Simulation summary

Task: estimate the GGA-PBEsol result for hcp Ti (under biaxial strain of +1.6% in the (0001) plane).
Answer: lowest optical phonon frequency at Γ (imaginary shown as negative) 132.5 cm⁻¹

Task: estimate the PET-MAD-S 1.6 (machine-learned potential) result for Ti4AlC2Sb (P-6m2).
Answer: lowest optical phonon frequency at Γ (imaginary shown as negative) 88.33 cm⁻¹

Task: estimate the PET-MAD-S 1.6 (machine-learned potential) result for Al₄C₂Si (R3m).
Answer: lowest optical phonon frequency at Γ (imaginary shown as negative) 105.0 cm⁻¹

Task: estimate the GFN1-xTB (tight binding) result for ordered Sn₀.₅Ge₀.₅ (P6₃mc) ([11-20] axis strained uniaxially by +0.8%).
Answer: lowest optical phonon frequency at Γ (imaginary shown as negative) 27.46 cm⁻¹

Q: What does GGA-PBEsol give for HfO₂ (P4₂/nmc) (uniaxially strained by +3% along [001], zero transverse strain)?
A: The lowest optical phonon frequency at Γ (imaginary shown as negative) is 54.38 cm⁻¹ and the mean high-frequency relative permittivity is 5.072.
In experiments on unstrained HfO2 (phase not stated), the electronic permittivity is 4 (refractive index squared).

Task: estimate the PBE+D3(BJ) result for In3GaSe3S (P3m1) (+1.6% biaxial strain in the (0001) plane).
Answer: lowest optical phonon frequency at Γ (imaginary shown as negative) 21.31 cm⁻¹

Task: estimate the PET-OMat-S (machine-learned potential) result for Ni₄ZrCe (F-43m).
Answer: lowest optical phonon frequency at Γ (imaginary shown as negative) 85.75 cm⁻¹

Q: What does PET-OMat-S (machine-learned potential) give for CrAgS₂ (R3m)?
A: The lowest optical phonon frequency at Γ (imaginary shown as negative) is 32.14 cm⁻¹.